Computed values

HSE gives a pair made of C in an interstitial position and Sn on a lattice site in diamond cubic Si in Fd-3m (charge -1, spin 1/2, about Cs symmetry, nucleus: Si with 1 C at 1.76 Å and 2 Si at 2.29 Å, with the most spin) (remark: probably depends on the cell's size) a spin density integrated over the atom's Voronoi cell of 0.331 electrons, an atomic s spin population ρ_s (PAW sphere) of 0.018 electrons, a site-projected net spin of p character (PAW sphere) of 0.109 electrons and a d-orbital spin population in the atom's PAW sphere of 0.002 electrons.

LDA gives rutile-structured TiO2 with La-for-Ti and Cl-for-O substitutions (2 and 2, respectively, per 8-f.u. supercell) (lowest-energy arrangement identified, zero stress, space group P1, ideal rutile cell setting with a ≤ b) (remark: not checked against measurements; the rutile cell is probably only metastable; the rutile cell is partly reconstructed; undoped rutile TiO2 comes out much too soft; includes local shifts around the defects) a site-averaged Ti polar displacement δ_a of 0.082 Å, a polar displacement parallel to b averaged over titanium sites of 0.074 Å, an average Ti polar off-centering along c of 0.084 Å and an ionic contribution to the polarization based on formal charges of 17.4 μC cm⁻².

RPBE gives a single Ru adatom on Ni-substituted Co(0001) (Ni in 1/4 of the top layer) (remark: the added element's arrangement is assumed) a nearest-neighbour distance to Co at the preferred adsorption site of 2.36 Å, a height above the topmost atom of the clean surface at the most stable adsorption site of 1.78 Å, a net Bader charge at the lowest-energy adsorption site of -0.11 e and an abs(μ_spin) on the adatom (Hirshfeld, lowest site) of 2.05 μB.

scalar-relativistic CCSD(T) gives a pair of neutral F and Xe atoms in vacuum (lowest state found, referenced to the free atoms) (remark: not checked against measurements) an interatomic potential at 1.1 Å of 48.77 eV, an interatomic potential at 1.2 Å of 29.65 eV, an interatomic potential at 1.3 Å of 18.10 eV, an interatomic potential at 1.4 Å of 11.08 eV, an interatomic potential at 1.5 Å of 6.760 eV and an interatomic potential at 1.6 Å of 4.056 eV.

rev-vdW-DF2//r2SCAN+rVV10 predicts that the reaction HfBr* + 3 F* → Hf vacancy + HfF3Br(g) at a top Hf atom (originally bonded to 6 F) on non-crystalline HfOF2 (1.39 nm² slab cell) (remark: not checked against measurements; one site of one small amorphous model) has an etch product desorption energy of 2.18 eV.

r2SCAN+rVV10 predicts that lithium- and tantalum-codoped wurtzite GaN, with 8.33% and 8.33% of cation sites occupied, respectively (cell and ions relaxed to zero stress, single Ga40Li4Ta4N48 SQS cell) has an effective CN of N of 3.9 and a mean bond distance of N to its bonded neighbours of 1.951 Å.

r2SCAN+rVV10 gives the reaction BH3(g) → BH2* + H* (dissociative adsorption; BH2 goes to the Sb atom and H to the Si atom) at the two atoms of one dimer (bare Si and bare Sb) on clean (001) surface of silicon with 2×1 periodicity (in-plane supercell area 2.36 nm²) a TS distance between the B and Sb atoms that become bonded of 2.40 Å, a TS distance between the H and Si atoms that become bonded of 1.56 Å, a transition-state interatomic distance of the B–H bond broken in the reaction of 1.54 Å and a minimum possible magnitude of the imaginary frequency at the saddle point of 442 cm⁻¹.

DD-r2SCAN predicts that C in an interstitial position in m-HfO2 (spin magnetic moments of 0 and 1 μB in charge states +4 and +3, respectively, metastable in charge state +3) (remark: one charge is never the lowest (negative U); such values missed their lab check) has a vertical defect-to-conduction-band transition energy, initial charge +3 of 2.90 eV.

PBEsol ΔSCF on r2SCAN geometries gives a pair made of an O self-interstitial and P on the Si site in low quartz (SiO2) (charge -1, atom: Si with 5 O at 1.67 to 1.84 Å and 1 P at 2.61 Å, 1.8 Å from the defect) (remark: such values missed their lab check; the frozen core may make Si's shifts 10 to 20% too large) a Si 2p XPS chemical shift relative to the defect-free host of -1.49 eV.

a collision-limit estimate on ωB97M(2)//PBE0-D3(BJ) predicts that the gas-phase reaction Si(iPr)F3 → SiF3 + iPr (remark: not checked against measurements) has a log10 of an upper bound on the high-pressure rate constant in s⁻¹ at 200 °C of -24.0, a log10 of an upper bound on the high-pressure rate constant in s⁻¹ at 300 °C of -16.4 and a log10 of an upper bound on the high-pressure rate constant in s⁻¹ at 400 °C of -11.0.

transition-state theory on r2SCAN+rVV10 gives the reaction [C2H3O2]* + HfCp(OMe)3 → OMe* + [C2H3O2]Hf(C5H5)(OMe)2* (HfCp(OMe)3 = (cyclopentadienyl)trimethoxohafnium) at a full inhibitor layer of acetic acid (bound by AcOH → C2H3O2* + ½ H2; 7.6 per nm²) on clean (0001) facet of Ru (1.57 nm² surface unit cell, gas-phase pressure of 10 Pa) (remark: not checked against measurements; from a constrained structure, not a true saddle; its electronic state is in doubt; the final products' energy is unknown; with estimated vibrations) a log10 of the net rate per site in s⁻¹ at 150 °C, ignoring competing reactions of -60.1, a log10 of the net rate per site in s⁻¹ at 250 °C, ignoring competing reactions of -49.7 and a log10 of the net rate per site in s⁻¹ at 350 °C, ignoring competing reactions of -42.6.

r2SCAN+rVV10 gives polar orthorhombic (space group No. 29) ZrO2 with Ce on 6.25% of cation sites, the dopants arranged to fill adjacent cation planes normal to c in turn (stress-free Zr30Ce2O64 supercell, uniform ferroelectric switching through the tetragonal phase) a mean anion displacement relative to the cations of 0.556 Å and an effective charge per anion over the polarization reversal path of -1.96 e.

LAK gives orthorhombic ZrSi2 in Cmcm (remark: not checked against measurements) a ρλ along the a axis at constant λ of 22.1 ×10⁻¹⁶ Ω m², a ρ₀λ product along b (constant mean free path approximation) of 42.5 ×10⁻¹⁶ Ω m², a ρλ along the c axis at constant λ of 18.2 ×10⁻¹⁶ Ω m² and a ρλ averaged over directions at constant λ of 24.2 ×10⁻¹⁶ Ω m².

r²SCAN predicts that an O atom (bonded to 2 Ga and 2 Zn; to 2 Ga and 1 Zn without the defect; 2.53 Å from the defect) at interstitial H (charge -1; as H on metal; nearest metals Ga at 1.7 Å, In at 2.0 Å, In at 2.4 Å, In at 3.2 Å and Ga at 3.4 Å) in low-density a-InGaZnO4 model with ρ = 4.75 g·cm⁻³ (remark: such values missed their lab check; a learned potential made the glass; usually not the lowest form at this charge) has a ¹⁷O quadrupolar coupling constant C_Q of 3.32 MHz and a quadrupolar asymmetry of 0.81.

rev-vdW-DF2 gives O in place of one Rh atom 2.3 Å below the Al/Rh-terminated RhAl(110) surface (O relaxes off the site) (remark: metastable, as the impurity lies over 1 eV lower away from the site) a height of the oxygen atom over the uppermost atoms of the pristine surface of -2.19 Å, a displacement Δr of O from its nominal lattice site of 1.11 Å, an O–Al nearest-neighbour distance of 2.01 Å, an O–Rh nearest-neighbour distance of 2.15 Å, an atoms-in-molecules (AIM) charge of oxygen of -1.61 e and a maximum relaxation distance of any host atom of 0.26 Å.

scalar-relativistic CCSD(T) gives a pair of neutral Sb and Ba atoms in vacuum (lowest electronic state found, head-on collision, vs. center-of-mass energy) (remark: not checked against measurements) a r_min(E = 1 eV) of 2.385 Å, a r_min(E = 3 eV) of 2.228 Å, a r_min(E = 10 eV) of 1.964 Å, a r_min(E = 30 eV) of 1.663 Å, a r_min(E = 100 eV) of 1.319 Å and a r_min(E = 300 eV) of 1.024 Å.